Calculations on Ca1 Sn2 Sr2 (space group No. 127) with DFT-r2SCAN yield a bulk modulus of 34 GPa.